DFT results

1. InYN2 in Pna21, No. 33: DFT-r2SCAN mean atomic volume 17 Å3/atom
2. MnO3H2 in Cc, No. 9: r²SCAN+U maximum local moment m_max 2.46 μ_B, saturation magnetic polarisation J_s 0.00 T, lowest energy among non-FM spin configurations, referenced to FM -14.1 meV per magnetic atom
3. matlockite-type BiOI: r²SCAN+rVV10 density 7.91 g cm⁻³, E_hull (compound itself excluded from the hull) -44 meV per atom, cohesive energy E_c 3.35 eV/atom [experiment: density 7.92 g/cm³ (tetragonal, 298 K)]
4. HfTaTe in P4/nmm: DFT-PBE mean atomic volume 24 Å3/atom
5. FeRu2Si in Fm-3m, No. 225, double counting: fixed, kelvin: 600: PBEsol+DMFT at 600 K with a fixed double counting, paramagnetic energy gap from paramagnetic DMFT 0.0 eV, largest screened local moment along one axis from paramagnetic DMFT 2.7 μ_B, largest equal-time local moment ⟨m_z²⟩^(1/2) from dynamical mean-field theory (DMFT) 2.88 μ_B
6. BiPt2La2 in P4/mbm, No. 127: DFT-r2SCAN enthalpy of formation -1.2 eV/atom
7. palmierite-type Mo2PbRb2O8: DFT-r2SCAN enthalpy of formation -2.1 eV/atom
8. AlMgPSe in Pmn21, No. 31: r²SCANh calculated band-gap energy 3.1 eV
9. ScKSiO4 in P31c, No. 159: DFT-r2SCAN calculated band-gap energy 4.8 eV
10. FeNi2Se4 in I-42m, No. 121: DFT-r2SCAN enthalpy of formation -0.3 eV/atom
11. NiCo9 in R-3m, No. 166: DFT-r2SCAN density 9.14 g cm⁻³, E_hull (compound itself excluded from the hull) 22 meV per atom, cohesive energy E_c 4.71 eV/atom, D(E_F) 0.81 per eV per atom
12. Au4Mg5Sc in R-3m, No. 166, NSP calculation: DFT-r2SCAN K_0 81 GPa